[PBEsol] H4Pb2CuO4Cl2 (P4mm): ΔHf = -1.06 eV atom⁻¹
[PBE] Ba4Zr2HfPbO12 (I4/mmm): ΔHf = -2.89 eV atom⁻¹
[PBE] Zn4Ge2SnSiN8 (P1): ΔHf = -0.24 eV atom⁻¹
[PET-OMAD-S (machine-learned potential)] WAsBr (Pm) (remark: doubtful: it includes the strain energy of another functional's geometry): ΔHf = 0.02 eV atom⁻¹
[r2SCAN] Al2SbP (R3m) (remark: doubtful: it includes the strain energy of another functional's geometry): ΔHf = -0.41 eV atom⁻¹
[PET-OMat-S (machine-learned potential)] PdPtS2 (I4_122): ΔHf = -0.42 eV atom⁻¹
[rSCAN] BaCdAsF (P4/nmm) (remark: doubtful: it includes the strain energy of another functional's geometry): ΔHf = -2.09 eV atom⁻¹
[SevenNet-l3i5 (machine-learned potential)] TaAg3 (Pm-3m): ΔHf = 0.54 eV atom⁻¹
[r²SCAN+rVV10] WSeTe (R3m), 2D form, 1 layer (remark: doubtful: it includes the strain energy of another functional's geometry): ΔHf = -0.23 eV atom⁻¹
[PBEsol] LaEuV2O8 (I-4m2): ΔHf = -2.97 eV atom⁻¹
[MACE-MPA-0 (machine-learned potential)] Hg2SSe (Pmn21): ΔHf = -0.17 eV atom⁻¹
[PET-OMAD-S (machine-learned potential)] SnGe (I-4m2): ΔHf = 0.06 eV atom⁻¹
[PBE] Al3InP2As2 (P1): ΔHf = -0.46 eV atom⁻¹
[LDA] HfGe2Si3N8 (Cm) (remark: doubtful: it includes the strain energy of another functional's geometry): ΔHf = -1.13 eV atom⁻¹
[SevenNet-l3i5 (machine-learned potential)] Ga5Sb4Bi (R3m): ΔHf = -0.09 eV atom⁻¹
[rSCAN] NbWTi2O8 (Cm) (remark: doubtful: it includes the strain energy of another functional's geometry): ΔHf = -2.79 eV atom⁻¹
[PET-OMAD-S (machine-learned potential)] NbWSn2S8 (Cm) (remark: doubtful: it includes the strain energy of another functional's geometry): ΔHf = -0.45 eV atom⁻¹
[WC] PdPtGeSi (Pm) (remark: doubtful: it includes the strain energy of another functional's geometry): ΔHf = -0.58 eV atom⁻¹
[LDA] CdScInSe4 (P222): ΔHf = -0.84 eV atom⁻¹
[LDA] indium monoselenide (InSe) (R3m) (remark: doubtful: it includes the strain energy of another functional's geometry): ΔHf = -0.47 eV atom⁻¹ [measured: formation enthalpy = -118 kJ/mol (rhombohedral, 298 K)]
[MACE-MPA-0 (machine-learned potential)] Ti2PtNiGe2 (R3m): ΔHf = -0.72 eV atom⁻¹
[PBEsol+D3(BJ)] Ca2SeTe (R-3m) (remark: doubtful: it includes the strain energy of another functional's geometry): ΔHf = -1.85 eV atom⁻¹
[PBEsol] Ni2PSbS2 (P2_1) (remark: doubtful: it includes the strain energy of another functional's geometry): ΔHf = -0.39 eV atom⁻¹
[SevenNet-0 (machine-learned potential)] potassium plumbate (K2PbO3) (Cmcm): ΔHf = -1.27 eV atom⁻¹